HSE06 predicts that the (100) surface of YInSe₃ (No. 11) (13.9 Å film) has an electron affinity (EA) of 3.60 eV. r2SCAN+rVV10 predicts that the (101) surface of scheelite-type YVO₄ (9.1 Å film) has an electron affinity (EA) of 2.98 eV. SCAN+rVV10 predicts that the (110) surface of Al₂SiS (No. 122) (3.9 Å film) has an electron affinity (EA) of 3.75 eV. HSEsol gives the (11-20) surface of Pb3SnO6 (R-3) (5.9 Å film) an electron affinity (EA) of 3.40 eV. HSE06 predicts that the (010) surface of Pb₄SnSe₂Te₃ (No. 44) (6.3 Å film) has an electron affinity (EA) of 3.08 eV. GGA-PBEsol predicts that the (100) surface of Rb2NiH4 (I4/mmm) (5.9 Å film) has an electron affinity (EA) of 1.50 eV. HISS+SOC gives a 2D sheet of HfTiSnS₆ an electron affinity (EA) of 5.59 eV. r2SCAN+D4 gives the (100) surface of CdZn₄O₅ (No. 82) (7.3 Å film) an electron affinity (EA) of 4.86 eV.